First-principles data

rev-vdW-DF2 on r2SCAN+rVV10 geometries predicts that one Cl2 molecule on free-standing monolayer hexagonal BN with a 13-atom nanopore (the three rings meeting at one B) whose 9 rim atoms each bear a single H (remark: r2SCAN+rVV10 missed its lab check on the few such cases measured) has an E_ads (physisorption, negative = bound) of -0.290 eV.